Calculated properties

r2SCAN meta-GGA gives alpha-NaFeO2-type SrHfN2 a total magnetic moment per atom of 0.00 μB/atom.
r2SCAN meta-GGA gives the (110) surface of Ca4Sn3Ge (Pmm2) a specific surface energy of 0.61 J/m².
r2SCAN+rVV10 predicts that aragonite-type LaBO3(101) with a cubic KCl(100) overlayer has an ideal work of separation (W_sep) of 0.509 J/m², a shortest interfacial contact distance of 2.59 Å and an interfacial dipole shift of -0.287 eV.
r2SCAN+rVV10 with HSE06 band edges gives cubic CaO(100) on a trigonal La2O2S(0001) substrate a valence band discontinuity ΔE_v (positive if higher in CaO) of -0.525 eV and a conduction band discontinuity ΔE_c (positive if higher in CaO) of 0.704 eV.
r2SCAN meta-GGA predicts that Hf3TaN (Pm-3m, #221) has a total magnetic moment per atom of 0.00 μB/atom.
r2SCAN+rVV10 with HSE06 band edges predicts that F-43m ZnSe(110) on Fm-3m HfO2(110) has a valence band discontinuity ΔE_v (positive if higher in ZnSe) of 2.36 eV and a conduction band discontinuity ΔE_c (positive if higher in ZnSe) of -0.732 eV.
r2SCAN+rVV10 predicts that cubic SrTiO3(110) with a cubic CsPbF3(110) overlayer has an ideal work of separation (W_sep) of 1.02 J/m², a shortest interfacial contact distance of 2.03 Å and an interfacial dipole shift of -1.16 eV.
r2SCAN meta-GGA gives ordered Hf0.875Zr0.125O2 (P-42m, #111) a strain ε of the best symmetry-retaining coincidence lattice with Ge(001) of 0.4 %, an area of the smallest cell lattice-matched to germanium (001) to within 2% of 32 Å², an epitaxial strain on Ge(001) (best simple symmetry-preserving lattice match) of 0.4 % and a lattice mismatch strain with Ge(001) at the best simple match of 0.4 %.
r2SCAN+rVV10 gives orthorhombic FeSe2(010) with a rock-salt MgO(100) overlayer, lattice match 2 an ideal work of separation (W_sep) of 0.386 J/m², a shortest interfacial contact distance of 2.90 Å and an interfacial dipole shift of -0.262 eV.
r2SCAN+rVV10 with HSE06 band edges predicts that fcc Al(100) on top of rhombohedral FeBO3(10-14) (remark: this method failed a lab check: a barrier's change between two metals on one substrate) has an electron injection barrier of 1.01 eV and a hole injection barrier of 2.72 eV.
r2SCAN+rVV10 predicts that cubic ScAs(100) with a fcc Au(100) overlayer has an ideal work of separation (W_sep) of 1.63 J/m², a shortest interfacial contact distance of 2.52 Å and a contact potential difference Φ(Au) − Φ(ScAs) of 0.807 eV.
a dielectric-dependent hybrid + SOC gives the SrSnO3–AgNbO3 heterointerface, coherently strained to (001)-oriented KTaO3 a valence band discontinuity ΔE_v (positive if higher in SrSnO3) of -1.40 eV, a calculated band gap of SrSnO3 of 4.52 eV and a calculated band gap of AgNbO3 of 2.25 eV.
r2SCAN+rVV10 with HSE06 band edges gives orthorhombic W2C(101) on top of rhombohedral LaSb5O12(10-11) (remark: this method failed a lab check: a barrier's change between two metals on one substrate) an electron injection barrier of 1.49 eV and a hole injection barrier of 3.21 eV.
r2SCAN+rVV10 with HSE06 band edges gives hexagonal Co(0001) on top of orthorhombic BiF3(100) (remark: this method failed a lab check: a barrier's change between two metals on one substrate) a hole injection barrier of 3.83 eV.
r2SCAN+rVV10 predicts that monoclinic Ga2O3(100) with a cubic NaBr(100) overlayer has an ideal work of separation (W_sep) of 0.291 J/m², a shortest interfacial contact distance of 2.96 Å and an interfacial dipole shift of -0.367 eV.
r2SCAN+rVV10 with HSE06 band edges predicts that cubic GaAs(111)B on a trigonal Pr2O3(0001) substrate (remark: 4f levels left out) has a valence band discontinuity ΔE_v (positive if higher in GaAs) of 2.77 eV and a conduction band discontinuity ΔE_c (positive if higher in GaAs) of -1.12 eV.
r2SCAN+rVV10 gives orthorhombic Cu2CdGeS4(010) with a hexagonal ZnS(10-10) [4H polytype] overlayer an ideal work of separation (W_sep) of 0.554 J/m², a shortest interfacial contact distance of 2.30 Å and an interfacial dipole shift of 0.259 eV.
DFT (PBEsol) gives LaPtAlO (P4/nmm, #129) a volume per atom of 18.8 A^3/atom.
r2SCAN+rVV10 with HSE06 band edges gives rhombohedral Sb(0001) on top of hexagonal AlN(11-20) (remark: this method failed a lab check: a barrier's change between two metals on one substrate) an electron injection barrier of 3.18 eV and a hole injection barrier of 2.46 eV.
r2SCAN meta-GGA predicts that Ti4Mn2O (Fd-3m) has a shear modulus of elasticity of 84 GPa and a modulus of elasticity in tension of 205 GPa.
r2SCAN+rVV10 with HSE06 band edges gives 1T'-MoTe2(001) on top of vacancy-ordered double perovskite Cs2ZrCl6(111) (remark: this method failed a lab check: a barrier's change between two metals on one substrate) an electron injection barrier of 1.83 eV and a hole injection barrier of 3.10 eV.
r2SCAN+rVV10 gives Hf(0001) bonded to LiYF4(101) (remark: this method failed a lab check: a work of adhesion's change between two substrates) a separation work of 0.820 J/m², a work of adhesion (capped at twice the metal surface energy) of 0.820 J/m² and a Young's contact angle of 128 degrees.
HSE06 + SOC predicts that the Sn0.0625Si0.9375–Ge0.03125Si0.96875 heterointerface, coherently strained to (001)-oriented Si has a conduction band discontinuity ΔE_c (positive if higher in Ge0.03125Si0.96875) of 0.0275 eV, a valence band discontinuity ΔE_v (positive if higher in Sn0.0625Si0.9375) of 0.224 eV, a calculated band gap of Sn0.0625Si0.9375 of 0.846 eV and a calculated band gap of Ge0.03125Si0.96875 of 1.10 eV.
r2SCAN meta-GGA predicts that Rh2ZnGa (Fm-3m, #225) has a bulk elastic modulus of 209 GPa.
r2SCAN+rVV10 with HSE06 band edges predicts that cubic SrF2(111) on a cubic Cs2SnCl6(111) substrate has a valence band discontinuity ΔE_v (positive if higher in SrF2) of -0.995 eV and a conduction band discontinuity ΔE_c (positive if higher in SrF2) of 4.16 eV.
r2SCAN+rVV10 gives Pm-3m KMgF3(100) on Fm-3m CaF2(111) an ideal work of separation (W_sep) of 0.445 J/m², a shortest interfacial contact distance of 2.08 Å and an interfacial dipole shift of 0.289 eV.
r2SCAN meta-GGA predicts that the dilute limit of Ga doping in LuTc2SiC (Cmcm, #63) has a Si-site substitutional solution enthalpy of Ga of -0.07 eV, a solution energy of Ga on the Si site at saturation of 0.24 eV and a misfit volume of substitutional gallium on the silicon sublattice of 1.7 Å^3.
r2SCAN+rVV10 predicts that tetragonal MnGa(110) with a cubic Ir(100) overlayer, lattice match 3 has an ideal work of separation (W_sep) of 5.54 J/m², a shortest interfacial contact distance of 2.58 Å and a contact potential difference Φ(Ir) − Φ(MnGa) of 1.28 eV.
r2SCAN with HSE06 band edges predicts that Sr5Ge3 on SiGe(110) has an electron injection barrier of 0.645 eV and a hole injection barrier of 0.389 eV.
r2SCAN+rVV10 gives Fm-3m LaS(100) on P63/mmc V2GaC(0001), fit 2 an ideal work of separation (W_sep) of 2.06 J/m², a shortest interfacial contact distance of 2.41 Å and a contact potential difference Φ(LaS) − Φ(V2GaC) of -2.85 eV.
r2SCAN+rVV10 predicts that tetragonal ZrO2(100) with a cubic Si(100) overlayer has an ideal work of separation (W_sep) of 1.62 J/m², a shortest interfacial contact distance of 1.70 Å and an interfacial dipole shift of 2.44 eV.
r2SCAN+rVV10 predicts that scheelite-type HfGeO4(112) with a zircon-type ZrSiO4(100) overlayer has an ideal work of separation (W_sep) of 2.40 J/m², a shortest interfacial contact distance of 1.78 Å and an interfacial dipole shift of -0.268 eV.